Computed values

A (11-20)-oriented surface of CuO2Br [R-3m] (t_film = 7.9 Å) was studied in HSE (remark: doubtful: it includes the strain energy of another functional's geometry), where its surface formation energy equals 0.30 J/m2. A (11-20)-oriented surface of MgHg3Te4 [R3m] (t_film = 4.6 Å) was studied in r²SCAN, where its theoretical bandgap energy equals 1.89 eV.